Calculated properties

optB88-vdW//rev-vdW-DF2 gives the surface reaction MoBr4(ads) + H(ads) → MoBr3(ads) + HBr(ads) on Mo(110) bearing 10.7 preadsorbed H per nm² (1.12 nm² cell) (remark: the same calculation in rev-vdW-DF2 missed its lab check on clean surfaces' barriers; it may split as it lands; the barrier may be too high, as the path starts above the reactants' lowest state; no saddle, and the path may rise further) an E_max(proposed path) − ΣE(separately adsorbed reactants) of 3.22 eV.